First-principles data

crystal	case	theory	remark	saddle-point energy relative to the neutral site and a free H atom [eV]
non-defective Si-O bond near the SiO2-on-GaN(1-100) interface	1.3 Å into the amorphous SiO2 from interface 1, total charge 0, reaction: among the atoms of Si-O + a free H atom, a step that forms O-H	HISS	one path at one site in one model; a more direct path may be much lower; not checked against measurements	1.52